Computed values

Calculations on an In atom (neighbours O at 2.09, 2.14, 2.20, 2.24, 2.27 and 2.58 Å; nearest metal Ga at 3.14 Å; 4.97 Å from the defect) at an O vacancy holding one H (charge 0; as H on metal; the missing O was bonded to 1 In, 1 Ga and 1 Zn; nearest metals Ga at 2.0 Å, In at 2.0 Å, Zn at 2.1 Å, Zn at 2.8 Å and Ga at 3.0 Å) in a-InGaZnO$_{4}$ cooled at a rate of 3 × 10¹² K/s with r2SCAN meta-GGA (remark: not checked against measurements; a learned potential made the glass; it may ionize in a larger cell; this method's Ga and In couplings were 30 to 70% too small in two measured radicals; the isotropic part lacks core polarization; this form is never the stable one in HSE06) yield a Fermi contact term for ¹¹⁵In of 149 MHz, a smallest-magnitude principal value of the ¹¹⁵In hyperfine tensor of 148 MHz, an intermediate-magnitude principal value of the ¹¹⁵In hyperfine tensor of 149 MHz and a largest-magnitude principal value of the ¹¹⁵In hyperfine tensor of 151 MHz.